First-principles data

r²SCAN predicts that ZrIn₂ in I4₁/amd has an ε′(633 nm) of 4.9 and an Im(ε) at 633 nm of 25.
r²SCAN gives CeSeF in P4/nmm a net magnetization of 0.00 Bohr magnetons per atom.
r2SCAN+SOC predicts that CoCrSe₂ in Pmm2 has a m_L(Co) with spins along the a direction of 0.098 Bohr magnetons and a Co orbital moment for magnetization along the b axis of 0.098 Bohr magnetons.
r²SCAN predicts that La₂Cu₃ZnGa₄ in P4̄m2 has an ε′(633 nm) of -3.1 and an Im(ε) at 633 nm of 14.
r2SCAN+rVV10 gives Sr₂NAt in R3̄m a CBM effective mass of 0.23 m_0.
r²SCAN predicts that Hf₂NiZn₃ in Pmm2 has a nickel electric field gradient (V_zz) of 5.09 ×10²¹ V/m², a quadrupole asymmetry parameter for nickel of 0.06, a magnitude of e²qQ/h at the Ni site of 19.9 MHz and a highest-frequency Ni NQR line of 9.98 MHz.
r²SCAN predicts that LaNiGeSi₂ in I4mm has a per-atom electron population of the occupied La(5d) states of 2.3, an E_F-referenced center of mass of the occupied La 5d partial DOS of -3.70 eV, a per-atom electron population of the occupied La(4f) states of 0.3, an E_F-referenced center of mass of the occupied La 4f partial DOS of -1.94 eV, a per-atom electron population of the occupied Ni(3d) states of 8.9 and an E_F-referenced center of mass of the occupied Ni 3d partial DOS of -2.82 eV.
r2SCAN+rVV10 predicts that Au₂Bi₃ in C2/c has a density of states at the Fermi energy of 0.43 per eV per atom.
r2SCAN+rVV10 shifted to the HSE06 gap predicts that KYGeS₄ in P2₁ has a n(589 nm) nearly ⊥ ab of 2.23, an index of refraction for b-polarized light (589 nm) of 2.30 and a RI at 589 nm (vibration direction 3° from a) of 2.35.
r²SCAN predicts that V₄Sn₂CN in P3̄m1 has an E_f of -0.55 eV atom⁻¹.
r²SCAN gives BaPtZnGe₂ in I4̄m2 a mean net atomic charge of Ba from Bader analysis of 1.27 e, a mean net atomic charge of Pt from Bader analysis of -0.98 e, a mean net atomic charge of Zn from Bader analysis of 0.26 e and a mean net atomic charge of Ge from Bader analysis of -0.27 e.
r²SCAN gives CaMgPd in P6̄2m a ρλ product along the least favorable axis of 19.3 ×10⁻¹⁶ Ω m².